Calculated properties

When Ni at the Σ19 (116)[1-10] symmetric tilt grain boundary in bcc Mo (one solute atom per 0.61 nm²) is calculated with RPBE (remark: only its sign in r2SCAN was checked against measurements), the Δ(2γ_int) per solute atom in the Rice-Wang model, solute at its most stable site on either fracture surface (negative = embrittling) is -0.11 eV.